* HfO2 in Pca21, Al on Hf's site next to Ti on Hf's site, in its lowest form at each charge: DFT-r2SCAN (remark: the pair may not be bound; not checked against measurements) relaxation volume (charge -2, Fermi level at the valence band top) -0.1 Å³, relaxation volume (charge -2, Fermi level at the conduction band bottom) -3.7 Å³
* amorphous SiO2 of low density, reaction Si-O + HCl → Si-Cl + H-O of one molecule with one Si-O bond, at one 1.63 Å bond picked as typical, with the attacked Si bonded to 4 O, and the leaving O to 2 Si at an angle of 127° to the bond: r2SCAN+rVV10 (remark: the glass is a bond-switching model) zero-point correction to the energy of the molecule beside the bond before it reacts (relative to the free gas and the empty glass) 0.05 eV, zero-point correction to the reaction energy (from the free gas and the empty glass) 0.12 eV